DFT results

Task: estimate the r2SCAN-D4/SMD//B3LYP-D4 with no outer waters result for the ligand-exchange equilibrium [B(OH)₃] + C₂H₅NO₂ ⇌ [B(C₂H₄NO₂)(OH)₂] + H₂O in water (ligand, in any protonation state: glycinate) (remark: not checked against measurements, and ωB97M-V/SMD's mean absolute error on binding constants is 8.1 log units).
Answer: log_10 K (25 °C) -2.4

Q: What does PBE0-D3(BJ)/SMD//B3LYP-D4 with 12 explicit outer waters give for the aqueous equilibrium [Si(C2H3O2)(OH)4]⁻ + C2H4O2 ⇌ [Si(C2H3O2)2(OH)3]⁻ + H2O (ligand, in any protonation state: acetate) (remark: not checked against measurements, and ωB97M-V/SMD's mean absolute error on binding constants is 1.8 log units)?
A: The log_10 K (25 °C) is 1.5.

Q: What does LC-ωPBE-D3(BJ)/SMD//B3LYP-D4 with no outer waters give for the aqueous equilibrium [AsO2(OH)2]⁻ + C3H4O4 ⇌ [As(C3H2O4)(OH)4]⁻ (ligand, in any protonation state: malonate) (remark: not checked against measurements, and ωB97M-V/SMD's mean absolute error on binding constants is 8.1 log units)?
A: The log_10 K (25 °C) is -3.1.

Q: What does ωB97M-V/C-PCM//B3LYP-D4 with no outer waters give for the aqueous equilibrium [Hf(OH)4(H2O)2] + C5H8O2 ⇌ [Hf(C5H7O2)(OH)3(H2O)] + 2 H2O (ligand, in any protonation state: acetylacetonate) (remark: not checked against measurements, and ωB97M-V/SMD's mean absolute error on binding constants is 8.1 log units)?
A: The log_10 K (25 °C) is 8.6.